DFT results

rigid-ion Morse (force field) gives strontium tin oxide (Sr4Sn3O10) [I4/mmm] (+0.8% biaxial strain in the (100) plane) a strain-induced change in total energy of 1.523 meV atom⁻¹ and a mean in-plane normal stress in the tension-positive convention of 2.122 GPa. PET-OMat-S (machine-learned potential) predicts that Pb2MgSbAs [Cmc21] has an isotropic shear modulus μ (Hill approximation) of 13.24 GPa, a modulus of elasticity (Hill average) of 34.82 GPa, a polycrystalline Poisson's ratio ν (Hill average) of 0.315, a polycrystalline longitudinal sound velocity of 2.652 km/s, a polycrystalline shear wave velocity of 1.378 km/s and a Debye temperature ΘD from the average sound velocity of 147.3 K.